Calculated properties

Q: What does HSE06 hybrid DFT give for PdBiSb in F-43m?
A: The calculated bandgap is 0.00 eV.

Q: What does HSE06 hybrid DFT give for CaCoIr in Imma?
A: The calculated bandgap is 0.00 eV.

Task: estimate the HSE06 hybrid DFT result for hexagonal Ga$_6$(BO$_3$)$_5$F$_3$ in P6$_3$/m.
Answer: calculated bandgap 6.62 eV

Q: What does HSE06 hybrid DFT give for monoclinic Y$_6$Ge$_3$TeSe$_2$ in C2/m?
A: The calculated bandgap is 0.00 eV.

Task: estimate the HSE06 hybrid DFT result for CaZr4S8 in C2/m.
Answer: calculated bandgap 0.00 eV

Q: What does HSE06 hybrid DFT give for C9H10BrIO in P-1?
A: The calculated bandgap is 3.62 eV.

Task: estimate the HSE06 hybrid DFT result for hexagonal MnN in P6$_3$/mmc.
Answer: calculated bandgap 0.00 eV

Q: What does HSE06 hybrid DFT give for monoclinic Na$_2$ZnMn$_2$O$_6$ in C2/m?
A: The calculated bandgap is 3.41 eV.

Q: What does r2SCAN meta-GGA give for orthorhombic Sc$_6$Cu$_2$Au in Immm?
A: The calculated bandgap is 0.00 eV.

Q: What does HSE06 hybrid DFT give for hexagonal KLaO$_2$ in P6$_3$/mmc?
A: The calculated bandgap is 5.24 eV.

Q: What does HSE06 hybrid DFT give for C18H19NO in P-1?
A: The calculated bandgap is 4.09 eV.

Task: estimate the HSE06 hybrid DFT result for rhombohedral Rb$_2$Th(BO$_3$)$_2$ in R$\bar{3}$m.
Answer: calculated bandgap 5.70 eV

Q: What does HSE06 hybrid DFT give for triclinic PdSi$_3$As$_2$ in P1?
A: The calculated bandgap is 0.10 eV.

Q: What does HSE06 hybrid DFT give for orthorhombic FrYbCoSe$_3$ in Cmcm?
A: The calculated bandgap is 1.40 eV.

Task: estimate the HSE06 hybrid DFT result for monoclinic Fe$_2$P$_2$O$_7$ in C2/m.
Answer: calculated bandgap 4.01 eV

Task: estimate the r2SCAN meta-GGA result for orthorhombic FeNi$_4$Rh in Amm2.
Answer: calculated bandgap 0.00 eV